| formula | symmetry | case | functional | computed band gap [eV] |
|---|---|---|---|---|
| tetragonal Rb2MgGeTe4 | I-42m | -1.6% (100) biaxial strain | HSE06 hybrid DFT | 1.58 |
| Al2SSe2 | Imm2 | on the lattice of Ga2SSe2 | vdW-DF3-opt1 | 2.24 |